Q: What does DFT (LDA) give for Sr2HfSnO6 [I4/m, #87] (under uniaxial strain of +2% in the [110] direction)?
A: The energy relative to the unstrained cell is 4.048 meV/atom and the uniaxial stress, positive in tension is 4.914 GPa.

Task: estimate the SevenNet-l3i5 (machine-learned potential) result for CaMnSe3 [I4/m, #87] (+1.5% (110) biaxial strain) (remark: not the ground state; doubtful).
Answer: energy relative to the unstrained cell 3.057 meV/atom and mean in-plane stress, positive in tension 1.397 GPa

Q: What does r2SCAN+D3(BJ) give for Hf3TiSe8 [C2/m, #12] (shear strain of +1.5% between the [100] and [010] directions)?
A: The energy relative to the unstrained cell is 0.218 meV/atom and the shear stress is 0.196 GPa.

Task: estimate the PET-OMat-S (machine-learned potential) result for TiRuIrAl [P4mm, #99] (under uniaxial strain of +2% in the [110] direction).
Answer: energy relative to the unstrained cell 5.302 meV/atom and uniaxial stress, positive in tension 5.928 GPa

Q: What does DFT-r2SCAN give for a two-dimensional structure of WSeTe (strained +2.4% along both in-plane axes)?
A: The energy relative to the unstrained cell is 14.74 meV/atom and the mean in-plane stress, positive in tension is 2.890 N/m.

Task: estimate the EAM (force field) result for TaCuAl2 [I4/mmm, #139] (shear strain of +2.25% between the [100] and [001] directions) (remark: doubtful: it relaxed to a cell whose proportions differ from the given one's by over 8%).
Answer: energy relative to the unstrained cell 0.858 meV/atom and shear stress 0.787 GPa

Task: estimate the PBE+D3(BJ) result for InTaAs2Cl2 [Pm, #6] (-1.6% (001) biaxial strain).
Answer: energy relative to the unstrained cell 2.635 meV/atom and mean in-plane stress, positive in tension -0.981 GPa

Task: estimate the DFT-PBE result for Zn7S2Se5 [R3m, #160] (under uniaxial strain of +2.25% in the [0001] direction).
Answer: energy relative to the unstrained cell 3.196 meV/atom and uniaxial stress, positive in tension 2.165 GPa